Computed values

monoclinic C1 Ge3 Si8 (Cm, no. 8), -4.5% uniaxial strain along [100] by DFT (PBEsol) => density of states N(E) averaged over approximately EF ± 0.4 eV 0.101 states/eV per atom, E_strain 8.513 meV per atom, uniaxial stress σ (positive in tension) -2.996 GPa